DFT results

With SevenNet-0 (machine-learned potential), we obtain for TiGaSi [Cmcm] (+2.4% biaxial strain in the (001) plane) a frequency of the lowest Γ-point optical mode (negative values denote imaginary frequencies) of 57.89 cm-1.

With PET-MAD-S 1.6 (machine-learned potential), we obtain for Ga3BP4 [Pmm2, orthorhombic] a frequency of the lowest Γ-point optical mode (negative values denote imaginary frequencies) of 101.3 cm-1, a directionally averaged lattice thermal conductivity κL at 300 K of 39.31 W/mK and a Tr(κL)/3 at 300 K with zero isotopic mass variance of 41.14 W/mK.

With SevenNet-0 (machine-learned potential), we obtain for RbInO2 [R-3m] (+1.5% uniaxial strain along [0001]) an energy difference ΔE with respect to the unstrained lattice of 1.476 meV per atom and a uniaxial stress σ (positive in tension) of 1.942 GPa.

With DFT-LDA, we obtain for ZrTiN2 [P-3m1] a formation energy from the elements of -2.12 eV per atom.